orthorhombic MgAgAu2 (Pmmn, #59) | r2SCAN meta-GGA | Ag–Au nearest-neighbor distance: 2.87 Å | Mg–Au nearest-neighbor distance: 2.87 Å
cubic Er4Sb3 (I-43d, #220) | r²SCAN+rVV10 | Er–Sb nearest-neighbor distance: 3.02 Å
triclinic C6H7N5O4S (P-1, #2) | r²SCAN+rVV10 | H–O nearest-neighbor distance: 1.00 Å | H–N nearest-neighbor distance: 1.03 Å | C–H nearest-neighbor distance: 1.08 Å | first-neighbor distance r(N–N): 1.31 Å | C–N nearest-neighbor distance: 1.33 Å | first-neighbor distance r(C–C): 1.38 Å
Na2Fe(AsO4)(CO3) (P21/m) | r²SCAN+U | C–O nearest-neighbor distance: 1.25 Å | As–O nearest-neighbor distance: 1.68 Å | Fe–O nearest-neighbor distance: 1.99 Å | Na–O nearest-neighbor distance: 2.25 Å
Na2TlCl5 (Cmcm) | r²SCAN+rVV10 | Tl–Cl nearest-neighbor distance: 2.51 Å | Na–Cl nearest-neighbor distance: 2.72 Å
Ag2SiSe3 (Cmc21) | r²SCAN+rVV10 | Si–Se nearest-neighbor distance: 2.23 Å | Ag–Se nearest-neighbor distance: 2.59 Å
FeRh2Cu (P4/mmm) | r2SCAN meta-GGA | Fe–Rh nearest-neighbor distance: 2.57 Å | Rh–Cu nearest-neighbor distance: 2.57 Å
monoclinic Ba3V4(PO4)6 (P21, #4) | r²SCAN+U | P–O nearest-neighbor distance: 1.51 Å | V–O nearest-neighbor distance: 1.93 Å | Ba–O nearest-neighbor distance: 2.69 Å
hexagonal CaMgAg4 (P6/mmm, #191) | r2SCAN meta-GGA | first-neighbor distance r(Ag–Ag): 2.70 Å | Mg–Ag nearest-neighbor distance: 3.06 Å | Ca–Ag nearest-neighbor distance: 3.31 Å
triclinic BaCu2(PO4)2 (P-1, #2) | r2SCAN meta-GGA | P–O nearest-neighbor distance: 1.50 Å | Cu–O nearest-neighbor distance: 1.89 Å | Ba–O nearest-neighbor distance: 2.70 Å
trigonal SrAu2Ga2Sn (P-3m1, #164) | r2SCAN meta-GGA | Au–Ga nearest-neighbor distance: 2.61 Å | Au–Sn nearest-neighbor distance: 3.06 Å | Sr–Ga nearest-neighbor distance: 3.31 Å
orthorhombic Sc3ON2 (Immm, #71) | r2SCAN meta-GGA | Sc–N nearest-neighbor distance: 2.20 Å | Sc–O nearest-neighbor distance: 2.24 Å
monoclinic RbAg2F4 (C2/c, #15) | r2SCAN meta-GGA | Ag–F nearest-neighbor distance: 2.10 Å | Rb–F nearest-neighbor distance: 2.83 Å
orthorhombic Tl2CdBr3Cl (Immm, #71) | r²SCAN+rVV10 | Cd–Cl nearest-neighbor distance: 2.57 Å | Cd–Br nearest-neighbor distance: 2.69 Å | Tl–Br nearest-neighbor distance: 3.17 Å
rhombohedral BaSnO3 (R-3m, #166) | r2SCAN meta-GGA | Sn–O nearest-neighbor distance: 2.01 Å | Ba–O nearest-neighbor distance: 2.96 Å
orthorhombic NaTh2P3 (Immm, #71) | r²SCAN+rVV10 | Th–P nearest-neighbor distance: 2.87 Å | Na–P nearest-neighbor distance: 2.88 Å
monoclinic ZrTe2 (C2/m, #12) | r²SCAN+rVV10 | Zr–Te nearest-neighbor distance: 2.86 Å
monoclinic CaBi2Ta2O9 (C2/m, #12) | r2SCAN meta-GGA | Ta–O nearest-neighbor distance: 1.89 Å | Bi–O nearest-neighbor distance: 2.20 Å | Ca–O nearest-neighbor distance: 2.66 Å
tetragonal Y2RhAu3Ga4 (P-4m2, #115) | r2SCAN meta-GGA | Au–Ga nearest-neighbor distance: 2.49 Å | Rh–Ga nearest-neighbor distance: 2.53 Å | Y–Au nearest-neighbor distance: 3.16 Å
orthorhombic Na2PbTeSe (Cmcm, #63) | r²SCAN+rVV10 | Na–Se nearest-neighbor distance: 2.80 Å | Pb–Te nearest-neighbor distance: 3.07 Å
cubic TlAg3TiTe4 (P-43m, #215) | r²SCAN+rVV10 | Ti–Te nearest-neighbor distance: 2.63 Å | Ag–Te nearest-neighbor distance: 2.81 Å | Tl–Te nearest-neighbor distance: 3.15 Å
monoclinic ordered In0.3Ga0.7 (C2/m, #12) | r2SCAN meta-GGA | first-neighbor distance r(Ga–Ga): 2.55 Å | In–Ga nearest-neighbor distance: 2.84 Å
orthorhombic FrZnVF6 (Imma, #74) | r²SCAN+U | V–F nearest-neighbor distance: 1.91 Å | Zn–F nearest-neighbor distance: 1.97 Å | Fr–F nearest-neighbor distance: 3.15 Å
AgGa (P-6m2) | r2SCAN meta-GGA | Ag–Ga nearest-neighbor distance: 2.81 Å